Computed values

Task: estimate the PBEsol result for S at the [1-210](10-11) STGB in hcp Ru (tilt axis [1-210], boundary plane (10-11)) (solute coverage of one atom per 0.66 nm²) (remark: only its sign in r2SCAN was checked against measurements).
Answer: solute-induced change in the work of separation per solute atom in the Rice-Wang model, solute staying where cleavage leaves it (negative = embrittling) -2.38 eV

Task: estimate the HSE06 ΔSCF on r2SCAN+rVV10 geometries result for a Cl atom (no bond to the surface; accepting 2 H bonds from N) of reacted Cl2 (split into Cl (on Si) and Cl (with no bond to the surface)) on Si(100)(2×1) with 0.5 ML NH2 and 0.5 ML H paired on each dimer, with NH2 confined to one side of the row (0.85 nm⁻² coverage) (remark: other products may be lower).
Answer: BE(Cl 2p3/2) relative to E_vac of the surface prior to adsorption (single-line experimental calibration) 200.88 eV

Task: estimate the PBE0-D3(BJ)//ωB97X-D3(BJ) result for the reaction GeCl2(C2H4)(g) + e⁻ → GeCl(C2H4)⁺(g) + Cl⁻(g) + e⁻ (remark: not checked against measurements).
Answer: 0 K thermochemical threshold energy 7.19 eV

Q: What does HSE06-D3(BJ)//r2SCAN+rVV10 give for the etch step (*O)SiF3 + *Si-F → *O-*Si + SiF4(g) (SiF4 leaving, with a neighbour's F; once the site has reacted with 2 HF) on low-cristobalite SiO2(101) with 4.9 F per nm² (1.63 nm² supercell) (remark: not checked against measurements)?
A: The reaction energy with the products still adsorbed is 2.61 eV.

Task: estimate the transition-state theory on r2SCAN+rVV10 result for butylphosphonic acid adsorbed on amorphous WO3 with 4.1 OH per nm² (a model of tungsten's native oxide) (1.46 nm² cell, gas at 10 Pa) (remark: not checked against measurements; one patch of a glass that a learned potential made).
Answer: log10 θ_eq of the intact molecule at 250 °C, neglecting reactions -0.2

Q: What does vdW-DF2 give for SiH(NMe2)3 adsorbed on bare Rh(111) (coverage 1.01 per nm², reacted: split into SiC6H18N3 (on Rh) and H (on Rh), 1 Si-H bond opened) (remark: the same calculation in r2SCAN+rVV10 missed its lab check; other products may be lower)?
A: The ΔE_ads, reactive, from the gas phase (exothermic < 0) is -1.64 eV.

Task: estimate the PBE0-D3(BJ)//ωB97X-D3(BJ) result for the gas-phase ion-pair formation e⁻ + YCl2(SMe) → YCl2⁺ + SMe⁻ + e⁻ (remark: not checked against measurements).
Answer: 0 K thermochemical threshold energy 8.57 eV

Q: What does ωB97M-V//ωB97X-D3(BJ) give for the gas-phase dissociation AlMe2(NCO)⁺ → AlMe2⁺ + NCO (remark: not checked against measurements)?
A: The ΔE of dissociation at 0 K is 2.07 eV.

Task: estimate the optB88-vdW//r2SCAN+rVV10 result for the reaction O-[C3H9Si]* + HfI4 → O-HfI3* + [C3H9Si]I at a full inhibitor layer of (dimethylamino)trimethylsilane (bound by SiMe3(NMe2) + H* → SiC3H9* + C2H7N; 2.5 per nm²) on amorphous HfO2 with 6.7 OH per nm² (1.19 nm² cell) (remark: not checked against measurements; one patch of a glass that a learned potential made).
Answer: overall reaction energy, separated reactants to separated products -0.28 eV

Task: estimate the r2SCAN + T-matrix and Boltzmann transport result for a Mn atom occupying a Ge lattice site in zinc-blende GeSi (ordered host lattice, charge-neutral defect with 3 unpaired electron spins, N_defect = 1 x 10^20 cm^-3) (remark: this method missed its lab check; leaves out scattering by the defect's spin or reorientation; rough, as its electronic state depends on the k-points; the real, disordered material conducts heat much less well).
Answer: average phonon-defect scattering rate at 0.5 THz due to force-constant changes only 0.36 ns⁻¹, average phonon-defect scattering rate at 1 THz due to force-constant changes only 11 ns⁻¹, average phonon-defect scattering rate at 1.5 THz due to force-constant changes only 270 ns⁻¹, average phonon-defect scattering rate at 2 THz due to force-constant changes only 160 ns⁻¹, average phonon-defect scattering rate at 3 THz due to force-constant changes only 110 ns⁻¹ and average phonon-defect scattering rate at 4 THz due to force-constant changes only 80 ns⁻¹

Task: estimate the transition-state theory with Eckart tunneling on ωB97M-V//ωB97X-D3(BJ) (ωB97X-V for some structures) result for the gas-phase ligand exchange WF6 + BH3 → WHF5 + BH2F (remark: not checked against measurements).
Answer: log10(k_∞/cm³ molecule⁻¹ s⁻¹) at 100 °C -17.1, log10(k_∞/cm³ molecule⁻¹ s⁻¹) at 200 °C -16.1, log10(k_∞/cm³ molecule⁻¹ s⁻¹) at 300 °C -15.5 and log10(k_∞/cm³ molecule⁻¹ s⁻¹) at 400 °C -15.0

Q: What does HSE06-D3(BJ)//r2SCAN+rVV10 give for the reaction Cu* + HCOOH(g) → Cu(HCOO)* + H* (on O) at a top Cu atom (originally bonded to 3 O) on unpassivated CuO(111) surface (1.39 nm² supercell) (remark: not checked against measurements; r2SCAN+rVV10 distorts this crystal's cell)?
A: The ΔE_uptake of the ligand is -2.25 eV.

Q: What does PBEsol on r2SCAN geometries give for Zn migration by the vacancy mechanism in TiAl3 in I4/mmm (on Al's site, paired with a vacancy of Al) (remark: not checked against measurements; an upper bound; activation energies built on it missed their lab check)?
A: The migration energy in the (001) plane is 1.00 eV, the upper bound on the migration barrier for three-dimensional diffusion is 1.44 eV and the highest saddle-point energy for solute jumps, relative to the most stable solute–vacancy pair is 1.00 eV.

Q: What does r2SCAN-D4//ωB97X-D3(BJ) give for the gas-phase dissociative ionization e⁻ + Zr(NH2)2(NMe2) → Zr(NH2)2 + NMe2⁺ + 2 e⁻ (remark: not checked against measurements; a ground state's spin is unsure; the ion is taken intact, though it has a lower isomer)?
A: The 0 K thermochemical threshold energy is 12.50 eV.

Task: estimate the PBEsol result for vacancy-compensated Mg-doped Pca2₁ HfO2, Mg on 3.12% of cation sites and vacancies on 1.56% of O sites ((001) film, ε_xx = ε_yy = -2%, single SQS cell (Hf31MgO63)) (remark: not checked against measurements).
Answer: unit-cell edge length a 5.116 angstrom, lattice parameter b 4.915 angstrom and c lattice parameter 5.122 angstrom

Task: estimate the DD-PBE0 on HSE06 geometries result for a Mg vacancy defect in rock-salt MgO (charge +1, spin 3/2, about C2v symmetry, nucleus: O with 5 Mg at 2.05 to 2.09 Å, 3.03 Å from the atom with the most spin, mean of 2 alike) (remark: HSE06, which gave the structure, may spread the hole too far).
Answer: isotropic ¹⁷O HFCC -5.57 MHz, ¹⁷O axial hyperfine parameter b with A∥ = a + 2b -5.12 MHz, oxygen-17 quadrupole coupling constant (QCC) -1.11 MHz and net spin within the atom's Voronoi cell 0.112 electrons

Q: What does rev-vdW-DF2//r2SCAN+rVV10 give for the reaction O-H* + Hf(NMe2)4 → O-Hf(NMe2)3* + HNMe2 (Hf(NMe2)4 = tetrakis(dimethylamido)hafnium) at a full inhibitor layer of ethanol (bound by EtOH + OH* → C2H5O* + H2O; 5.4 per nm²) on amorphous Al2O3 with 7.2 OH per nm² (1.11 nm² cell) (remark: not checked against measurements; a surface atom is drawn up, over an unknown barrier; one patch of a glass that a learned potential made; the slab has a lower form)?
A: The energy change of reaction from isolated reactants to adsorbed products is -0.03 eV and the overall reaction energy, separated reactants to separated products is 0.16 eV.

Task: estimate the PBE0-D3(BJ) result for gaseous Ti(C5Me5)Cl3.
Answer: total dipole moment 5.83 D, E_HOMO -7.15 eV, computed HOMO-LUMO separation 4.72 eV, E_ZPE 598.2 kJ mol⁻¹, S° at T = 298 K 573 J/(mol K) and harmonic frequency of the mode with the highest IR intensity 439 cm⁻¹

Task: estimate the r²SCAN result for Si in place of C close to the boundary between the SiO2 film and the 4H-SiC(11-20) substrate (3.7 Å into the 4H-SiC from interface 2, at a site bonded to 4 Si, Fermi level at the VBM of 4H-SiC, against Si and graphite) (remark: one site in one model; includes a wider rearrangement of the stack; not converged with the cell's size; its depth differs with its charge; not checked against measurements).
Answer: defect formation energy in charge state +4 0.65 eV, defect formation energy in charge state +3 1.10 eV and defect formation energy in charge state +2 1.71 eV

Q: What does PBEsol on HSE06 geometries give for a Ga vacancy defect in zinc-blende GaAs (charge -1, spin 1, about C3v symmetry, nucleus: As with 3 Ga at 2.43 Å, 3.63 Å from the atom with the most spin) (remark: probably depends on the cell's size; rough, as it's sensitive to the k-mesh)?
A: The ⁷⁵As nuclear quadrupole coupling constant is -37.9 MHz.

Task: estimate the optB88-vdW//rev-vdW-DF2 result for the dissociation step *C2H5 → *CH3 + *CH2 on the (100) facet of TiN terminated by both N and Ti (remark: the same calculation in rev-vdW-DF2 missed its lab check).
Answer: activation energy (E_a) relative to the adsorbed reactant state 2.42 eV

Task: estimate the r2SCAN with HSE06 band edges result for a N atom occupying an O lattice site in ferroelectric LiNbO3 (remark: a further charge may be stable; this method missed its lab check).
Answer: maximum stable charge state, q_max 5 e and lowest stable net charge -1 e

Task: estimate the RPBE//r2SCAN+rVV10 result for the reaction Ga* + 3 Hhfac(g) → Ga vacancy holding 3 H + Ga(hfac)3(g) at a top Ga atom (originally bonded to 3 O) on β-Ga2O3 (010), clean surface (1.37 nm² supercell) (remark: r2SCAN+rVV10 missed its lab check on which materials etch; the surface is metastable, as it has a lower form).
Answer: energy change of the overall reaction per etched atom -3.24 eV

Q: What does r2SCAN+rVV10 give for SiH3(NMe2) adsorbed on amorphous Si3N4 with 4.3 NH2 and 4.3 NH per nm² (adsorbed as the whole molecule, 0.86 per square nanometre) (remark: not checked against measurements; one small patch, and a learned potential made the glass; the surface is metastable, as it has a lower form)?
A: The binding energy to the surface (negative if bound) is -0.59 eV.

Q: What does ωB97M-V//ωB97X-D3(BJ) give for gaseous La(OMe) (name: methoxolanthanum)?
A: The multiplicity of the most stable spin state is 1.

Task: estimate the PBEsol on r2SCAN geometries result for Mo_Ta in a-Ni50Ta50 (avg. over sites) (remark: not checked against measurements; a learned potential made the glass; only 2 sites gave a value).
Answer: E_sub with μ_Mo and μ_Ta set to the bulk elements 0.07 eV

Task: estimate the r2SCAN-D4/SMD//B3LYP-D4 with 12 explicit outer waters result for the reaction [Ge(C6H4O2)(OH)2(H2O)] + C6H6O2 ⇌ [Ge(C6H4O2)2(H2O)2] + H2O in aqueous solution (ligand, in any protonation state: catecholate) (remark: not checked against measurements, and ωB97M-V/SMD's mean absolute error on binding constants is 1.8 log units).
Answer: log_10 K (25 °C) 6.8

Q: What does scalar-relativistic r2SCAN give for an isolated Ga⁰–Sb⁰ atom pair (lowest state identified, spin-unrestricted SCF)?
A: The number of unpaired electrons (n_α − n_β) at r = 1.4 Å is 0.00, the number of unpaired electrons (n_α − n_β) at r = 1.5 Å is 0.00, the number of unpaired electrons (n_α − n_β) at r = 1.6 Å is 0.00, the number of unpaired electrons (n_α − n_β) at r = 1.8 Å is 0.00, the number of unpaired electrons (n_α − n_β) at r = 2 Å is 0.00 and the number of unpaired electrons (n_α − n_β) at r = 2.2 Å is 2.

Q: What does r2SCAN+rVV10 give for SiMe3(NMe2) adsorbed on bare monoclinic ZrO2(-111) (adsorbed as the whole molecule, 0.75 per square nanometre)?
A: The Q_Bader(adsorbate), net is 0.06 e and the adsorption-induced vacuum level shift is -0.80 eV.

Task: estimate the HSE06 ΔSCF on r2SCAN geometries result for F on O's site next to N on O's site in rutile SnO2 in P42/mnm (charge 0, atom: N with 3 Sn at 2.00 to 2.03 Å, part of the defect) (remark: such values missed their lab check).
Answer: N 1s core-level shift with respect to N_O in the -1 charge state 0.80 eV

Q: What does ωB97M-V//PBE0-D3(BJ) give for the gas-phase reaction Ag(acac) + H2O → Ag(OH) + Hacac (acac: acetylacetonato) (remark: not checked against measurements)?
A: The enthalpy of reaction at 298 K is 92.9 kJ mol⁻¹, the Gibbs free energy change of the reaction at 298 K and 1 bar is 85 kJ mol⁻¹, the Gibbs free energy change of the reaction at 500 K and 1 bar is 79 kJ mol⁻¹ and the Gibbs free energy change of the reaction at 700 K and 1 bar is 72 kJ mol⁻¹.

Task: estimate the r2SCAN+rVV10 result for an unsupported 6-cation-layer HfO2 (-111) slab cleaved from the monoclinic P21/c phase (lanthanum doping in the outermost cation plane, 2 La in place of Hf plus 1 O vacancy per 44 Å², bare surfaces) (remark: not checked against measurements).
Answer: La doping energy ΔE with uptake of La2O3 (hexagonal) and release of HfO2 (monoclinic) -0.537 eV per La and change in vacuum-level discontinuity on dopant incorporation (surface near the dopants minus remote surface) -1.67 eV